hexagonal Sc$_2$Co$_3$In in P6$_3$/mmc by PBEsol => theoretical density 7.039 g cm⁻³, mean nearest-neighbour distance 2.548 Å, lattice parameter along the a axis 5.076 Å, unit cell dimension c 8.068 Å, avg. distance from In to its 6 NNs 2.575 Å